Calculated properties

Calculations on MgCu6In (P-6m2) with r2SCAN+rVV10 yield a mean atomic volume of 13.3 Å³ per atom.

Calculations on BaInO6I (P312) with DFT (LDA) (remark: doubtful: it includes the strain energy of another functional's geometry) yield an enthalpy of formation of -1.80 eV per atom.

Calculations on ordered Ga0.25Al0.75P0.5Sb0.5 (P-4m2) (under uniaxial strain of +1% in the [001] direction) with r2SCAN+D4+SOC yield a strain energy of 0.527 meV per atom and a tension-positive uniaxial stress of 0.711 GPa.

Calculations on Au2Sb (Fm-3m) with DFT-r2SCAN yield a mass density of 12.41 g/cc, a mean nearest-neighbor separation of 2.819 Å, a unit-cell parameter a of 6.511 Å and a mean distance d_avg of the 4 nearest atoms from the Au site of 2.819 Å.

With DFT-PBEsol, we obtain for CdHg5S2Se4 (P1) (+1% biaxial strain in the (001) plane) a calculated E_gap of 0.00 eV.

Calculations on Pt2Se3Te (P3m1) (+2% uniaxial strain along [1-100], other dimensions held) with optB88-vdW yield a near-Fermi-level density of states (DOS, window half-width ≈ 0.2 eV) of 0.299 states/eV per atom, a strain energy of 4.168 meV per atom and a tension-positive uniaxial stress of 2.841 GPa.

Calculations on ordered Si0.5Ge0.5 (R-3m) ((0001)-plane biaxial strain: +1.5%, cell clamped out of plane) with DFT-PBEsol yield a strain energy of 6.017 meV per atom and an average in-plane stress (σ_xx + σ_yy)/2 (tensile > 0) of 2.918 GPa.

With DFT-PBEsol, we obtain for LaAg5F8 (I-4m2) (remark: without LO-TO splitting) a top zone-centre optical mode of 419 cm-1.

Calculations on ordered AlTa0.5Nb0.5O4 (Immm) with DFT-PBEsol yield a conduction-band effective mass of 0.86 m_e.

With DFT-HSE06, we obtain for CuTiGe (I4/mmm) a calculated E_gap of 0.00 eV.

With DFT-PBEsol, we obtain for Nb2FePtSn2 (I-42d) a Debye temperature from elastic constants of 333.4 K.

With HSE12, we obtain for VMo2N3 (R32) a calculated E_gap of 0.00 eV.

With DFT-r2SCAN, we obtain for LaPt2Ga (R-3m) a phonon-limited in-plane resistivity ρ_ab at 300 K of 17.19 micro-ohm cm, a 300 K lattice-scattering resistivity along c of 40.16 micro-ohm cm, an electron-phonon coupling parameter of 0.574 and an electron mean free path at 300 K of 6.057 nm.

With DFT-HSE06, we obtain for BeZnTe2 (P3m1) ((0001)-plane biaxial strain: -2.25%, cell clamped out of plane) a calculated E_gap of 2.39 eV.

With HSE12s+SOC, we obtain for ordered TaGe0.25Si1.75 (P4mm) a calculated E_gap of 0.00 eV.

With N12, we obtain for KCuSe (Cmcm) (remark: doubtful: it includes the strain energy of another functional's geometry) an enthalpy of formation of -0.60 eV per atom.